r²SCAN predicts that Va_{V}^{0} (site 2 of 2) in V4W3 [I4/mmm, #139] (35-atom cell, V-rich) has a defect formation enthalpy ΔHf of 3.56 eV.

GGA-PBEsol predicts that v_{Sn}^{0} in Pt9Sn2Bi [P4/mmm, #123] (24-atom cell, from the pure elements) has a defect formation enthalpy ΔHf of 2.10 eV.

optB88-vdW gives a neutral Te vacancy (4-fold site) in AuAgTe4 [P2/c] (24-atom cell, from the pure elements) (remark: doubtful: it includes the strain energy of another functional's geometry) a defect formation enthalpy ΔHf of 0.83 eV.

HSE gives Ge_{Sn}^{0} (site 2 of 3) in Sn3Ge2Si3 [Pmm2, #25] (32-atom cell, from the pure elements) (remark: doubtful: it includes the strain energy of another functional's geometry) a defect formation enthalpy ΔHf of -0.15 eV.

HSE gives v_{Rh}^{0} in MgZr2Rh [P4mm, #99] (32-atom cell, from the pure elements) (remark: doubtful: it includes the strain energy of another functional's geometry) a defect formation enthalpy ΔHf of 2.57 eV.

LDA predicts that v_{Ca}^{0} in Ca2Ni3P4 [P-4m2, #115] (36-atom cell, from the pure elements) (remark: doubtful: it includes the strain energy of another functional's geometry) has a defect formation enthalpy ΔHf of 4.16 eV.

GGA-PBEsol gives v_{O}^{0} (site 5 of 6) in Hf3ZrO8 [Amm2, #38] (24-atom cell, from the pure elements) a defect formation enthalpy ΔHf of 6.18 eV.

PET-OMat-S (machine-learned potential) gives v_{Re}^{0} in Rb2ReCl6 [Fm-3m, #225] (36-atom cell, from the pure elements) (remark: not the ground state) a defect formation enthalpy ΔHf of 5.99 eV.

PET-OMat-S (machine-learned potential) predicts that v_{C}^{0} in Zr4CuC2N [R-3m, #166] (32-atom cell, from the pure elements) (remark: doubtful: the cells may differ in a second way, such as a distortion that only some of them made, so their differences needn't come from the stated change) has a defect formation enthalpy ΔHf of 2.26 eV.

r²SCAN predicts that a neutral C interstitial in La2CN3Cl [Cmmm] (28-atom cell, from the pure elements) has a defect formation enthalpy ΔHf of 2.29 eV.

r²SCAN predicts that Br_{Cl}^{0} in Cs4HClBr2 [P2/m, #10] (32-atom cell, from the pure elements) has a defect formation enthalpy ΔHf of 0.33 eV.

r²SCAN predicts that Fe_{V}^{0} (site 2 of 3) in V6MoFe [P4/mmm, #123] (32-atom cell, from the pure elements) has a defect formation enthalpy ΔHf of -0.08 eV.

r²SCAN gives Zn_{In}^{0} in zinc indium selenide [P-42m, #111] (28-atom cell, from the pure elements) a defect formation enthalpy ΔHf of 1.16 eV.

SevenNet-l3i5+D3(BJ) (machine-learned potential) gives a neutral Cd-on-Mg antisite in MgCdO2 [Pmmn] (32-atom cell, from the pure elements) a defect formation enthalpy ΔHf of 3.71 eV.

PET-OMAD-S (machine-learned potential) gives Ru_{Zr}^{0} in ZrNbRu2 [P4/mmm, #123] (32-atom cell, from the pure elements) a defect formation enthalpy ΔHf of 1.17 eV.

r²SCAN predicts that Zr_{Al}^{0} (next to 5 Al, 8 Cu and 1 Zr) in ZrCu7Al5 [Cm, #8] (26-atom cell, from the pure elements) has a defect formation enthalpy ΔHf of 0.89 eV.

N12 predicts that a neutral Ti vacancy in TiMn2Al [Fm-3m] (32-atom cell, from the pure elements) (remark: doubtful: it includes the strain energy of another functional's geometry) has a defect formation enthalpy ΔHf of 3.60 eV.

r²SCAN+D3(BJ) predicts that v_{Ga}^{0} (site 4 of 6) in Ga6PSb5 [P3m1, #156] (36-atom cell, from the pure elements) (remark: doubtful) has a defect formation enthalpy ΔHf of 2.19 eV.

PET-OMat-S (machine-learned potential) gives v_{Te}^{0} in KBiSTe [R3m, #160] (28-atom cell, from the pure elements) a defect formation enthalpy ΔHf of 1.61 eV.

GGA-PBEsol gives v_{P}^{0} (next to 3 B) in Ga2B3P5 [Imm2, #44] (30-atom cell, from the pure elements) a defect formation enthalpy ΔHf of 2.77 eV.

GGA-PBEsol predicts that Ca_{Sn}^{0} in Ca3Ni4Sn4 [I-43m, #217] (33-atom cell, from the pure elements) has a defect formation enthalpy ΔHf of 1.50 eV.

MS1 gives a neutral Ca vacancy in CaGeO3 [R-3] (40-atom cell, from the pure elements) (remark: doubtful: it includes the strain energy of another functional's geometry) a defect formation enthalpy ΔHf of 8.42 eV.

rMS-RPBEl predicts that C_{i}^{0} in VTaC2 [P3, #143] (36-atom cell, from the pure elements) (remark: doubtful: it includes the strain energy of another functional's geometry) has a defect formation enthalpy ΔHf of -0.12 eV.

r²SCAN+SOC predicts that v_{In}^{0} in Mg2NbIn [P4/mmm, #123] (32-atom cell, from the pure elements) has a defect formation enthalpy ΔHf of 2.94 eV.

GGA-PBEsol gives v_{Si}^{0} (site 2 of 2) in LaThPt4Si4 [C2/m, #12] (30-atom cell, from the pure elements) a defect formation enthalpy ΔHf of 2.39 eV.

GGA-PBEsol predicts that v_{Se}^{0} (site 2 of 3) in La8P3Se5 [R-3m, #166] (32-atom cell, from the pure elements) has a defect formation enthalpy ΔHf of 4.75 eV.

PET-OMat-S (machine-learned potential) gives v_{Zn}^{0} in Ba3Mg4Zn4 [I-42m, #121] (33-atom cell, from the pure elements) a defect formation enthalpy ΔHf of 0.57 eV.

LDA predicts that v_{Fe}^{0} in Mn3FeSi4 [R3, #146] (32-atom cell, from the pure elements) (remark: doubtful: it includes the strain energy of another functional's geometry) has a defect formation enthalpy ΔHf of 2.31 eV.

r²SCAN+D3(BJ) predicts that Cd_{Sn}^{0} (site 1 of 2) in CdSnO2 [Pmm2, #25] (24-atom cell, from the pure elements) (remark: doubtful: a label or description may not fit the structure that was computed) has a defect formation enthalpy ΔHf of 1.33 eV.

HSE gives v_{Ba}^{0} (site 3 of 3) in KBa3Nb4O12 [P4/mmm, #123] (40-atom cell, from the pure elements) (remark: doubtful: it includes the strain energy of another functional's geometry) a defect formation enthalpy ΔHf of 3.16 eV.

HSE predicts that v_{Ti}^{0} in Ba2TiMoO6 [Fm-3m, #225] (40-atom cell, from the pure elements) (remark: doubtful: it includes the strain energy of another functional's geometry) has a defect formation enthalpy ΔHf of 4.09 eV.

LDA gives a neutral Zn vacancy (next to 12 Zn) in Zn7Al [Fm-3m] (32-atom cell, Al-rich) (remark: doubtful: it includes the strain energy of another functional's geometry) a defect formation enthalpy ΔHf of 0.58 eV.